First-principles data

With rev-vdW-DF2, we obtain for the reaction Co(acac)3(g) + 1/3 Si3H8(g) → CoSi(s) + 9/4 CH3CHCHC(CH3)O(g) + 15/4 CO(g) + 17/6 H2(g) (acac: acetylacetonate) (remark: this method missed its lab check, putting depositions too far uphill) a reaction energy from total electronic energies of 5.06 eV, a Δ_rG at 200 °C, p_i = 1 bar for every gas of -1.22 eV, a Δ_rG at 300 °C, p_i = 1 bar for every gas of -2.37 eV and a Δ_rG at 400 °C, p_i = 1 bar for every gas of -3.51 eV. Calculations on the reaction AlH3(N(CH3)3)(g) + RuO4(g) → RuAl(s) + 1/6 N(CH3)3(g) + 5/6 CH3NCH2(g) + 5/6 CO(g) + 19/6 H2O(g) with RPBE//rev-vdW-DF2 (remark: this method missed its lab check, putting depositions too far uphill) yield a reaction energy from total electronic energies of -5.06 eV, a Δ_rG at 200 °C, p_i = 1 bar for every gas of -7.18 eV, a Δ_rG at 300 °C, p_i = 1 bar for every gas of -7.64 eV and a Δ_rG at 400 °C, p_i = 1 bar for every gas of -8.10 eV. With RPBE//rev-vdW-DF2, we obtain for the reaction Rh(hfac)(CO)2(g) + 1/2 Al(CH3)3(g) → Rh(s) + 1/2 Al(hfac)(CH3)2(g) + 1/2 Hhfac(g) + 1/4 C2H4(g) + 2 CO(g) (Hhfac: hexafluoroacetylacetone (enol), hfac: hexafluoroacetylacetonate) (remark: this method missed its lab check, putting depositions too far uphill) a reaction energy from total electronic energies of 0.64 eV, a Δ_rG at 200 °C, p_i = 1 bar for every gas of -0.61 eV, a Δ_rG at 300 °C, p_i = 1 bar for every gas of -0.85 eV and a Δ_rG at 400 °C, p_i = 1 bar for every gas of -1.09 eV. With rev-vdW-DF2, we obtain for the reaction Ir(C2H4)2Cp(g) + 5/2 CH3CH(CH3)OH(g) → Ir(s) + 5/2 CH3C(CH3)O(g) + 9/2 C2H4(g) (remark: this method missed its lab check, putting depositions too far uphill) a reaction energy from total electronic energies of 1.64 eV, a Δ_rG at 200 °C, p_i = 1 bar for every gas of -1.68 eV, a Δ_rG at 300 °C, p_i = 1 bar for every gas of -2.29 eV and a Δ_rG at 400 °C, p_i = 1 bar for every gas of -2.90 eV. With RPBE//rev-vdW-DF2, we obtain for the reaction 2 CoSi(s) + Si2H6(g) → 2 CoSi2(s) + 3 H2(g) (remark: not checked against measurements) a reaction energy from total electronic energies of -0.42 eV, a Δ_rG at 200 °C, p_i = 1 bar for every gas of -1.42 eV, a Δ_rG at 300 °C, p_i = 1 bar for every gas of -1.60 eV and a Δ_rG at 400 °C, p_i = 1 bar for every gas of -1.79 eV. With r2SCAN+rVV10//rev-vdW-DF2, we obtain for the reaction RuOF4(g) + 1/2 CH3CH(CH3)OH(g) → Ru(s) + 3/2 CF2O(g) + 3/2 H2(g) + HF(g) (remark: this method missed its lab check, putting depositions too far uphill) a reaction energy from total electronic energies of -1.56 eV, a Δ_rG at 200 °C, p_i = 1 bar for every gas of -3.42 eV, a Δ_rG at 300 °C, p_i = 1 bar for every gas of -3.73 eV and a Δ_rG at 400 °C, p_i = 1 bar for every gas of -4.05 eV. With RPBE//rev-vdW-DF2, we obtain for the reaction Co(CO)3(NO)(g) + HCHO(g) → Co(s) + CO2(g) + 3 CO(g) + H2(g) + 1/2 N2(g) (remark: this method missed its lab check, putting depositions too far uphill) a reaction energy from total electronic energies of -0.12 eV, a Δ_rG at 200 °C, p_i = 1 bar for every gas of -2.54 eV, a Δ_rG at 300 °C, p_i = 1 bar for every gas of -2.98 eV and a Δ_rG at 400 °C, p_i = 1 bar for every gas of -3.42 eV. With RPBE//rev-vdW-DF2, we obtain for the gas-to-solid reaction forming one NbSi2(s) from NbBr5(g) and 13/2 SiH2I2(g), with 5/4 SiBr4(g), 13/4 SiI4(g) and 13/2 H2(g) as by-products (remark: this method missed its lab check, putting depositions too far uphill) a reaction energy from total electronic energies of -1.04 eV, a Δ_rG at 200 °C, p_i = 1 bar for every gas of -2.29 eV, a Δ_rG at 300 °C, p_i = 1 bar for every gas of -2.50 eV and a Δ_rG at 400 °C, p_i = 1 bar for every gas of -2.73 eV. Calculations on the reaction Co(CO)3(NO)(g) + Al(CH3)3(g) → CoAl(s) + HCN(g) + 4 CO(g) + 5/2 H2(g) + CH3(g) with RPBE//rev-vdW-DF2 (remark: this method missed its lab check, putting depositions too far uphill) yield a reaction energy from total electronic energies of 4.50 eV, a Δ_rG at 200 °C, p_i = 1 bar for every gas of -0.15 eV, a Δ_rG at 300 °C, p_i = 1 bar for every gas of -0.96 eV and a Δ_rG at 400 °C, p_i = 1 bar for every gas of -1.77 eV. Calculations on the reaction 2/3 Al(CH3)3(g) + MoO2Cl2(g) → Mo(s) + 2/3 AlCl3(g) + 2 CO(g) + 3 H2(g) with optB88-vdW//rev-vdW-DF2 (remark: this method missed its lab check, putting depositions too far uphill) yield a reaction energy from total electronic energies of 2.70 eV, a Δ_rG at 200 °C, p_i = 1 bar for every gas of -0.15 eV, a Δ_rG at 300 °C, p_i = 1 bar for every gas of -0.63 eV and a Δ_rG at 400 °C, p_i = 1 bar for every gas of -1.10 eV. Calculations on the reaction 1/2 [Ta(CH3O)5]2(g) + 14 AlH(CH3)2(g) → Al3Ta(s) + 5 Al(CH3O)(CH3)2(g) + 6 Al(CH3)3(g) + 7 H2(g) with r2SCAN+rVV10//rev-vdW-DF2 (remark: this method missed its lab check, putting depositions too far uphill) yield a reaction energy from total electronic energies of -7.93 eV, a Δ_rG at 200 °C, p_i = 1 bar for every gas of -8.85 eV, a Δ_rG at 300 °C, p_i = 1 bar for every gas of -9.11 eV and a Δ_rG at 400 °C, p_i = 1 bar for every gas of -9.36 eV. Calculations on the reaction IrH(PF3)4(g) + SiH3CH3(g) → IrSi(s) + 4 PF3(g) + 3/2 H2(g) + CH4(g) with rev-vdW-DF2 (remark: this method missed its lab check, putting depositions too far uphill) yield a reaction energy from total electronic energies of 0.23 eV, a Δ_rG at 200 °C, p_i = 1 bar for every gas of -3.09 eV, a Δ_rG at 300 °C, p_i = 1 bar for every gas of -3.72 eV and a Δ_rG at 400 °C, p_i = 1 bar for every gas of -4.35 eV.